Calculated properties

ωB97M-V//r2SCAN+rVV10 run on LiF(100) facet, reaction Li* + F* + HI(g) → LiI* + HF(g) at a top Li atom (originally bonded to 5 F), A = 1.18 nm² per surface cell (remark: not checked against measurements) finished: ΔE_uptake of the ligand = 0.41 eV
harmonic transition-state theory on optB88-vdW//rev-vdW-DF2 run on the reaction CH3C(CH)NH* → CH3C(CH)N* + H* on Al/Ni-terminated NiAl(110) (remark: the same calculation in rev-vdW-DF2 missed its lab check on barriers) finished: log10 of the rate constant of the forward reaction in s⁻¹ at 200 °C = -0.6, log10 of the rate constant of the forward reaction in s⁻¹ at 300 °C = 1.7, log10 of the rate constant of the forward reaction in s⁻¹ at 400 °C = 3.3, log10 of the reverse rate coefficient in s⁻¹ per surface site at 300 °C, for unit coverages of the reacting species = 3.3
ωB97M-V//r2SCAN+rVV10 run on SiOCH model surface of methylated a-SiO2 (2.8 Si-CH3/nm², 1.4 OH/nm²), reaction O-H* + MoOF4 → O-MoF4(OH)*, slab cell with a surface area of 1.45 nm² (remark: not checked against measurements; one patch of a glass that a learned potential made; the slab may have a lower form) finished: ΔE_rxn (separated reactants → adsorbed products) = -0.08 eV
RPBE ΔSCF on r2SCAN+rVV10 geometries run on clean Si-Co-Si trilayer-terminated CoSi2(111), F atom (bonded to Si of the surface; one of 3 alike) of reacted NF3 (split into N (on Co and Si) and 3 × F (on Si)), coverage = 0.91/nm2 (remark: not checked against measurements; other products may be lower) finished: ΔEB(F 1s) relative to N-bonded F in NF3 gas with the surface's pre-adsorption work function added = -4.73 eV
r2SCAN+rVV10 run on vacuum-separated HfO2 (101) slab containing 8 cation planes and constructed from the non-centrosymmetric orthorhombic structure (space group Pca2_1), bulk P along [001], NH-substituted surfaces (3 O replaced per 36 Å² on each) (remark: not checked against measurements; it may have no barrier to the lower form; only metastable) finished: effective CN in cation plane 1, counted from the surface toward which the polarization points = 4.9, effective CN in cation plane 2, counted from the surface toward which the polarization points = 6.1, effective CN in cation plane 3, counted from the surface toward which the polarization points = 6.3, effective CN in cation plane 4, counted from the surface toward which the polarization points = 6.2, effective CN in cation plane 5, counted from the surface toward which the polarization points = 6.1, effective CN in cation plane 6, counted from the surface toward which the polarization points = 6.6
harmonic transition-state theory on r2SCAN+rVV10//rev-vdW-DF2 run on reaction Mo((CH3)3CN)2(N(CH3)2)2* → Mo(CH3C(CH2)(CH3)N)((CH3)3CN)(N(CH3)2)2* + H* on Mo(110) precovered with 24.0 B per nm², lateral cell area: 1.75 nm² (remark: the same calculation in rev-vdW-DF2 missed its lab check on clean surfaces' barriers; the search may have missed a lower arrangement of the layer; may be too fast, as any rise to the separated fragments isn't counted) finished: log10 of the rate constant of the forward reaction in s⁻¹ at 200 °C = -3.9, log10 of the rate constant of the forward reaction in s⁻¹ at 300 °C = -1.1, log10 of the rate constant of the forward reaction in s⁻¹ at 400 °C = 0.9, log10 of the reactive uptake coefficient per gas-surface collision at T = 300 °C = 0.0
harmonic transition-state theory on r2SCAN+rVV10//rev-vdW-DF2 run on the reaction SiClI* → SiCl* + I* on Si-terminated TiSi(210) (axes b < c < a) (remark: the same calculation in rev-vdW-DF2 missed its lab check on barriers) finished: log10 of the rate constant of the forward reaction in s⁻¹ at 200 °C = 10.8, log10 of the rate constant of the forward reaction in s⁻¹ at 300 °C = 11.1, log10 of the rate constant of the forward reaction in s⁻¹ at 400 °C = 11.3, log10 of the reverse rate coefficient in s⁻¹ per surface site at 300 °C, for unit coverages of the reacting species = 12.2
r2SCAN+rVV10 run on OH-terminated 4H-SiC(0001) (one OH per surface Si atom), surface O atom (bonded to H and Si, and to B of the adsorbate; donating an H bond to O; level with the adsorbate-free surface's top heavy atom) beside intact adsorbed BF3, coverage = 1.02/nm2 (remark: an idealized termination) finished: O–H bond length = 1.02 Å, O–Si bond length = 1.72 Å, oxygen–boron bond distance to the adsorbate = 1.63 Å, H···A contact length of the donated hydrogen bond (A = O) = 1.61 Å
HSE06 run on hexagonal Sn4Rh6B (P63/mmc, #194), after r2SCAN structural relaxation finished: ρ₀λ product along a (constant mean free path approximation) = 50.8 ×10⁻¹⁶ Ω m², c-axis ρ₀λ figure of merit in the constant-mean-free-path approximation = 21.4 ×10⁻¹⁶ Ω m², constant-mean-free-path ρλ (harmonic mean over the three principal axes) = 34.9 ×10⁻¹⁶ Ω m²
HSE06 (partly with r2SCAN force constants) + T-matrix and Boltzmann transport run on wurtzite AlN (P63mc), Fe on Al's site, charge -1, 4 unpaired electrons, no free-carrier scattering, 1e20 defects/cm³, averaged over directions (remark: the same calculation in r2SCAN missed its lab check on dopants that give free carriers; the defect's scattering is probably a little low; leaves out scattering by the defect's spin or reorientation) finished: phonon thermal conductivity kph at 300 K for a Casimir length of 20 nm = 28.9 W/mK, phonon thermal conductivity kph at 300 K for a Casimir length of 100 nm = 59.1 W/mK, phonon thermal conductivity kph at 300 K for a Casimir length of 1000 nm = 92.4 W/mK
r2SCAN+rVV10 run on C2H4 adsorbed on bare InP(110), coverage 0.68 per nm², intact finished: deformation energy of the surface = 0.06 eV, adsorbate deformation energy = 0.01 eV, interaction energy between the deformed adsorbate and the deformed surface = -0.67 eV, nonlocal dispersion component of E_ads = -0.18 eV, adsorption ΔZPE = 0.05 eV, highest harmonic ν̃ of the adsorbate = 3205 cm^-1
r2SCAN+rVV10 run on ZrCl4 adsorbed on Ru(0001), with a quarter layer of O in hcp hollows (2×2), coverage 0.99 per nm², intact finished: shortest Zr(adsorbate)-Ru(surface) bond length = 2.73 Å, shortest Cl(adsorbate)-Ru(surface) bond length = 2.48 Å, shortest Zr(adsorbate)-O(surface) bond length = 2.02 Å, largest change in zirconium-chlorine bond length on adsorption = 0.230 Å